Calculated properties

We ran ωB97M-V//ωB97X-D3(BJ) on gaseous Fe(CO)(NO)⁻ (singlet, anion of: carbonyl(nitrosyl)iron) (remark: the triplet is spin-contaminated, so the true gap may differ much; spin-contaminated) and found that its electronic energy difference (triplet minus singlet) is 0.46 eV. We ran scalar-relativistic MP2 on an isolated pair of neutral Cl and Nb atoms (lowest electronic state found, relative to the separate atoms) (remark: not checked against measurements) and found that its interatomic potential at 0.8 Å is 293.6 eV, its interatomic potential at 0.9 Å is 186.6 eV, its interatomic potential at 1 Å is 117.2 eV, its interatomic potential at 1.1 Å is 75.31 eV, its interatomic potential at 1.2 Å is 49.09 eV and its interatomic potential at 1.3 Å is 30.62 eV. We ran rev-vdW-DF2 on r2SCAN+rVV10 geometries on one F atom on free-standing pristine monolayer h-BN (where it lands) and found that its net spin moment is 1 μB. We ran r2SCAN on HfO₂ in P2₁/c (baddeleyite structure, a < b < c, β = 100°, (110)[00-1] shear, all other stress components relaxed) and found that its lowest Christoffel eigenvalue ρv² over all propagation directions at 10.5% shear strain is 31.5 GPa. When (1,3-cyclohexadiene)(p-cymene)ruthenium adsorbed on amorphous WO₃ with 4.1 OH/nm² (model of the native oxide on W) (1.46 nm² supercell) is calculated with r2SCAN+rVV10 (remark: an electron probably moves on adsorption; one patch of a glass that a learned potential made; the adsorbed molecule is an ion), the nearest-neighbour distance from the molecule's C to surface H is 2.24 Å and the net molecular charge in the adsorbed state (Bader partitioning) is 0.43 e. We ran transition-state theory on rev-vdW-DF2//r2SCAN+rVV10 on the reaction O-H* + Ru(C6H6)(chd) → O-Ru(C6H6)(chd·H)* (Ru(C6H6)(chd) = (benzene)(1,3-cyclohexadiene)ruthenium) at a full inhibitor layer of acetic acid (bound by AcOH + OH* → C2H3O2* + H2O; 0.7 per nm²) on methylated amorphous SiO₂ with 2.8 Si-CH₃/nm² and 1.4 OH/nm² (model of SiOCH) (surface cell area 1.45 nm², p = 10 Pa) (remark: not checked against measurements; a spectator ligand has slipped on or left its metal; from a constrained structure, not a true saddle; one patch of a glass that a learned potential made; the slab may have a lower form; with estimated vibrations) and found that its Arrhenius activation energy of the surface reaction starting from the adsorbed state at 250 °C is 2.12 eV, its lg(k/s⁻¹) for the reaction starting from the adsorbed state, 250 °C is -8.9, its lg(k_rev/s⁻¹), T = 250 °C is 5.4 and its log10 of the forward turnover frequency in s⁻¹ at 250 °C, neglecting the reverse reaction is -18.5. We ran LAK on r2SCAN geometries on an O atom (bonded to 1 In and 4 Zn; 2.95 Å from the defect) at an O vacancy holding one H (charge +1; as H on metal; the missing O was bonded to 1 In and 3 Zn; nearest metals Zn at 2.0 Å, Zn at 2.0 Å, In at 2.4 Å, Zn at 2.4 Å and Zn at 3.2 Å) in amorphous indium zinc oxide with an atomic In:Zn ratio of 1:3 (remark: such values missed their lab check; a learned potential made the glass) and found that its oxygen-17 quadrupolar coupling C_Q is 1.55 MHz. We ran HSE06 on the O₂ interstitial in melt-quenched amorphous InGaZnO₄ (quench rate: 270 K/ps) (next to a cavity, relaxed structure at charge 0: triplet O₂ bound to In through one O at 2.57 Å, second O not metal-bound) (remark: a learned potential made the glass; not checked against measurements, and a related check on crystals missed; one site in one model) and found that its effective correlation energy U_eff is 0.51 eV. We ran RPBE-D3//r2SCAN+rVV10 on SiPh(OMe)3 adsorbed on amorphous Al2O3 with 7.2 OH per nm² (molecular adsorbate, areal density 0.45 nm⁻²) (remark: not checked against measurements; one small patch, and a learned potential made the glass; the surface is metastable, as it has a lower form) and found that its binding energy to the surface (negative if bound) is -1.55 eV. We ran RPBE//rev-vdW-DF2 on the reaction ZnF* + H* → Zn* + HF* on Ru(0001) (remark: the saddle is only one stage's, and another may be higher; DFT didn't follow the whole path) and found that its activation energy relative to the separately adsorbed reactants is 1.21 eV. When Co on Al's site in ScAl7N8 in Cm (an ordered alloy, on the 2a site with 4 N neighbours at a mean 1.91 Å) is calculated with DD-RSH-CAM (remark: this method missed its lab check on levels), the E_ZPL (electron capture, initial charge 0) is 3.63 eV, the relaxation energy for electron capture in charge state 0 is 0.79 eV, the average phonon energy for electron capture in charge state 0 is 85 meV, the lower-bound Huang-Rhys factor for capture of an electron by the defect with charge 0 is 9.4, the classical electron capture barrier ΔE_b (initial charge 0) is 2.52 eV and the emission peak energy for radiative electron capture in charge state 0 is 2.83 eV. We ran r2SCAN + Landauer transport on C at the asymmetric 61.9° grain boundary (1 -5 5)/(-7 -1 1) (Σ17) in bcc Mo (lowest arrangement found, 5.64 solute atoms per nm²) (remark: this method missed its lab check on pure metals' clean boundaries; a lower structure may exist) and found that its increase in resistance-area product over the clean boundary is 0.35 fΩ m², its specific resistance (resistance × area) is 1.30 fΩ m², its 1 − T̄ for electrons incident from the (1 -5 5) grain (T̄ = mean transmission probability) is 59.9 %, its 1 − T̄ for electrons incident from the (-7 -1 1) grain (T̄ = mean transmission probability) is 62.1 % and its specific Landauer conductance (per unit area) is 0.4687 ×10¹⁵ S/m². When Au in an interstitial position in InAs (best-case growth conditions for incorporation, μ_Au = 0 eV with the elemental standard state as zero) is calculated with r2SCAN+rVV10 with HSE06 band edges + a hydrogenic model with r2SCAN's band mass (remark: a lower state may be missing; not checked against measurements), the formation energy in the 0 charge state with the Fermi level at the valence band maximum is 1.49 eV. We ran r2SCAN-D4/SMD//B3LYP-D4 on the aqueous cleavage of the Si-N bond of SiH2(NH2)-NHSiH3 (a cluster model of hydrogen-rich nitride or polysilazane) by HF (3 further explicit waters, etchant at 1 mol/L, associative path) (remark: this method missed its lab check) and found that its Gibbs free energy of the reactant complex relative to the separated reactants at 25 °C is 6.5 kJ mol⁻¹, its ΔG_TS1 relative to the sum of the isolated reactants (Si–F bond making, T = 25 °C) is 14.6 kJ mol⁻¹, its Gibbs free energy at 25 °C of adduct intermediate Int1 referenced to the infinitely separated reactants is -43.2 kJ mol⁻¹, its Gibbs free energy of TS2 (Si–O bond formation and 2 H transfers) relative to the separated reactants at 25 °C is 6.3 kJ mol⁻¹, its second-intermediate free energy referenced to the free reactants (adduct, 25 °C) is -47.1 kJ mol⁻¹ and its Gibbs free energy of the product complex relative to the separated reactants at 25 °C is -73.8 kJ mol⁻¹. We ran HSE06 on r2SCAN geometries on tetragonal SnO₂ (P42/mnm) with 6.25% of the Sn atoms replaced by P (1.7×10²¹ cm⁻³) (regularly spaced neutral dopants, constrained to the pristine r2SCAN cell, no SO coupling) (remark: this method missed its lab check) and found that its computed ΔE_g on doping (host-like band edges) is -0.621 eV. When Cp adsorbed on Mo/N-terminated β-Mo2N(001) is calculated with RPBE//rev-vdW-DF2 (remark: the same calculation in rev-vdW-DF2 missed its lab check), the E_f (vs. CH₄(g), H₂(g)) is 5.86 eV. We ran rev-vdW-DF2 on the reaction ScHBr2* + H* → ScBr2* + H2* on Al/Sc-terminated Al3Sc(111) (remark: this method puts whole depositions too far uphill) and found that its reaction energy with each species adsorbed separately is 0.50 eV. When interstitial H in amorphous In-Ga oxide (In:Ga = 1:1) (mean over O sites bonded to 1 In + 3 Ga) is calculated with r2SCAN (remark: a learned potential made the glass; not checked against measurements), the energy relative to the average O site, charge +1 is 0.21 eV. We ran detailed balance with unit sticking on RPBE//rev-vdW-DF2 on Al(N(CH₃)₂)2I(ads) on Al₃Ta(110) (Al termination) (remark: the same calculation in rev-vdW-DF2 missed its lab check on binding energies) and found that its log10 of the thermal desorption rate constant k_des in s⁻¹ at 200 °C is 4.3, its log10 of the thermal desorption rate constant k_des in s⁻¹ at 300 °C is 7.1 and its log10 of the thermal desorption rate constant k_des in s⁻¹ at 400 °C is 8.9. We ran PBE0-D3(BJ) on r2SCAN+rVV10 geometries on one triplet O2 molecule in non-crystalline Si₄O₅N₂ (site of lowest insertion energy in one supercell, nearest atom of the unperturbed glass 3.04 Å from its center, tightest contact O–O 3.00 Å) (remark: not checked against measurements; a learned potential made the glass; the search can miss sites where the gas takes an electron or reacts) and found that its insertion energy (from the gas phase, negative when bound) is -0.22 eV. When a freestanding (111) thin film (t = 1.27 nm) of CoSi in P2₁3 (20-atomic-layer slab, asymmetrically terminated, top ending in Co and truncated 0.71 Å above the next Si layer) is calculated with PBEsol on rescaled r2SCAN geometries (remark: not checked against measurements), the excess energy with respect to bulk at 0 K is 0.282 eV/atom and the excess energy per unit nominal surface area at 0 K is 2.71 J m⁻². We ran RPBE on InMgLi₂ in Fm-3m (remark: not checked against measurements) and found that its product of bulk resistivity and electron mean free path, ρ₀λ, for constant mean free path is 11.6 ×10⁻¹⁶ Ω m². When the reaction CO* → C* + O* on Rh(211) is calculated with r2SCAN+rVV10//rev-vdW-DF2 (remark: the same calculation in rev-vdW-DF2 missed its lab check; the slab's lower magnetic state isn't used), the transition-state energy relative to the adsorbed reactant is 1.67 eV and the E_TS relative to the gas-phase reactant is -0.70 eV. We ran r2SCAN on H_O (one H on an O site) in amorphous In-Ga-Zn oxide with In:Ga:Zn = 3:1:1 (charge -1, H coordinated by Zn at 1.61 Å and In at 2.03 Å, nearest-neighbour O of H at 2.44 Å) (remark: a learned potential made the glass; this method's wavenumbers just missed their lab check) and found that its largest harmonic wavenumber of the hydrogen vibrations is 1568 cm-1 and its Bader net charge on hydrogen is -0.44 e.